Crystal	Case	Functional	Remark	Result
polar orthorhombic (Pca21) Hf0.5Zr0.5O2 with Y on 6.25% of the cation sites and compensating vacancies on 1.56% of the O sites	(001) film at +1% biaxial strain, one quasi-random Hf15Zr15Y2O63 cell	r2SCAN+rVV10	-	Y effective coordination number 6.4; mean bond length of yttrium atoms 2.266 angstrom; Hf effective coordination number 6.7; mean bond length of hafnium atoms 2.138 angstrom; Zr effective coordination number 6.6; mean bond length of zirconium atoms 2.148 angstrom
HfO$_{2}$ (polar orthorhombic Pca2₁) doped with Y on 6.25% of the cation sublattice and charge-balanced by vacancies on 1.56% of O sites	(111) growth plane, -2% biaxial strain, disorder represented by a single quasi-random Hf$_{30}$Y$_{2}$O$_{63}$ supercell	r2SCAN+rVV10	-	Y effective coordination number 6.4; mean bond length of yttrium atoms 2.238 angstrom; Hf effective coordination number 6.7; mean bond length of hafnium atoms 2.115 angstrom; O effective coordination number 3.4; mean bond length of oxygen atoms 2.119 angstrom
(Y, Ta) co-doped monoclinic ZrO$_{2}$ (P21/c) with 12.5% Y and 12.5% Ta on the cation sites	fully relaxed, single Zr$_{24}$Y$_{4}$Ta$_{4}$O$_{64}$ SQS	r2SCAN+rVV10	-	Y effective coordination number 6.7; mean bond length of yttrium atoms 2.250 angstrom; Zr effective coordination number 6.7; mean bond length of zirconium atoms 2.143 angstrom; Ta effective coordination number 6.5; mean bond length of tantalum atoms 2.044 angstrom
yttrium- and vanadium-doped TiO$_{2}$ anatase (1 Y and 1 V in place of titanium in 8 formula units)	most stable of the configurations tested, unstressed, monoclinic Cm	r2SCAN+rVV10	not checked against measurements; functionals give different space groups	effective coordination number (ECoN) of Y 5.8; max. Y displacement from ideal site 0.00 angstrom; avg. bond distance for V 1.790 angstrom; minimum V bond distance d$_{min}$ 1.726 angstrom; effective coordination number (ECoN) of V 4.8; max. V displacement from ideal site 0.33 angstrom
monoclinic Hf$_{0.5}$Zr$_{0.5}$O$_{2}$ of space group P21/c doped with Y (6.25% of cation sites) and Gd (6.25% of cation sites), compensated by vacancies on 3.12% of O sites	fully relaxed, single Hf$_{14}$Zr$_{14}$Y$_{2}$Gd$_{2}$O$_{62}$ SQS	r2SCAN+rVV10	-	Y effective coordination number 6.7; mean bond length of yttrium atoms 2.278 angstrom; Hf effective coordination number 6.5; mean bond length of hafnium atoms 2.120 angstrom; Zr effective coordination number 6.5; mean bond length of zirconium atoms 2.137 angstrom
(Y, Ta) co-doped monoclinic ZrO$_{2}$ (P21/c) with 6.25% Y and 6.25% Ta on the cation sites	film constrained in plane to the (001) net of the polar phase, biaxially strained by +2%, own lowest-energy orientation, alloy modeled by one Zr$_{28}$Y$_{2}$Ta$_{2}$O$_{64}$ SQS	r2SCAN+rVV10	-	Y effective coordination number 6.7; mean bond length of yttrium atoms 2.252 angstrom; Zr effective coordination number 6.6; mean bond length of zirconium atoms 2.139 angstrom; Ta effective coordination number 6.5; mean bond length of tantalum atoms 2.041 angstrom
O-deficient, Y-doped monoclinic Hf$_{0.5}$Zr$_{0.5}$O$_{2}$ (P21/c), 12.5% of cation sites holding Y and 3.12% of O sites empty for charge neutrality	film constrained in plane to the (001) net of the polar phase, biaxially strained by 0%, own lowest-energy orientation, alloy modeled by one Hf$_{14}$Zr$_{14}$Y$_{4}$O$_{62}$ SQS	r2SCAN+rVV10	-	Y effective coordination number 6.6; mean bond length of yttrium atoms 2.275 angstrom; Hf effective coordination number 6.5; mean bond length of hafnium atoms 2.116 angstrom; Zr effective coordination number 6.5; mean bond length of zirconium atoms 2.134 angstrom
ZrO$_{2}$ (polar orthorhombic Pca2₁) doped with Y on 6.25% of the cation sublattice and charge-balanced by vacancies on 1.56% of O sites	(111) growth plane, 0% biaxial strain, disorder represented by a single quasi-random Zr$_{30}$Y$_{2}$O$_{63}$ supercell	r2SCAN+rVV10	-	Y effective coordination number 6.4; mean bond length of yttrium atoms 2.261 angstrom; Zr effective coordination number 6.6; mean bond length of zirconium atoms 2.144 angstrom; O effective coordination number 3.4; mean bond length of oxygen atoms 2.148 angstrom
polar orthorhombic (Pca21) HfO2 with Y on 3.12% of the cation sites, Sc on 3.12% of the cation sites and compensating vacancies on 1.56% of the O sites	stress-free, one quasi-random Hf30YScO63 cell	r2SCAN+rVV10	-	Y effective coordination number 6.7; mean bond length of yttrium atoms 2.259 angstrom; Hf effective coordination number 6.7; mean bond length of hafnium atoms 2.129 angstrom; Sc effective coordination number 5.8; mean bond length of scandium atoms 2.115 angstrom
Y,Ge-codoped polar orthorhombic (Pca2_1) Hf$_{0.5}$Zr$_{0.5}$O$_{2}$ with Y on 12.5% and Ge on 6.25% of the cation sites and compensating vacancies on 3.12% of the O sites	fully relaxed, single Hf$_{13}$Zr$_{13}$Y$_{4}$Ge$_{2}$O$_{62}$ SQS	r2SCAN+rVV10	-	Y effective coordination number 6.8; mean bond length of yttrium atoms 2.283 angstrom; Hf effective coordination number 6.4; mean bond length of hafnium atoms 2.119 angstrom; Zr effective coordination number 6.4; mean bond length of zirconium atoms 2.138 angstrom
anatase TiO2 with 1 Y for Ti and 1 P for Ti in 8 formula units	lowest arrangement found, stress-free, space group Cm	r2SCAN+rVV10	not checked against measurements; the anatase cell is partly reconstructed	effective coordination number (ECoN) of Y 6.7; max. Y displacement from ideal site 0.83 angstrom; avg. bond distance for P 1.616 angstrom; minimum P bond distance d$_{min}$ 1.550 angstrom; effective coordination number (ECoN) of P 4.6; max. P displacement from ideal site 0.86 angstrom
(Y, W) co-doped monoclinic Hf$_{0.5}$Zr$_{0.5}$O$_{2}$ (P21/c) with 12.5% Y and 6.25% W on the cation sites	fully relaxed, single Hf$_{13}$Zr$_{13}$Y$_{4}$W$_{2}$O$_{64}$ SQS	r2SCAN+rVV10	-	Y effective coordination number 6.8; mean bond length of yttrium atoms 2.255 angstrom; Hf effective coordination number 6.7; mean bond length of hafnium atoms 2.129 angstrom; Zr effective coordination number 6.6; mean bond length of zirconium atoms 2.139 angstrom